Computed values

At the MS1 level, orthorhombic SrSO (Imm2) shows a calculated band gap Eg of 2.1 eV. According to r2SCAN meta-GGA, Hg2Al3 (P-3m1) has a calculated band gap Eg of 0.0 eV. According to HSE06 hybrid DFT, tetragonal CaMn2P2 (I4/mmm) (AFM, alternating (110) planes) has a calculated band gap Eg of 0.0 eV. According to HSEsol, tetragonal Ni2AuCuIn8 (P422) (applied [001]–[110] shear of +1.5%) has a calculated band gap Eg of 0.0 eV.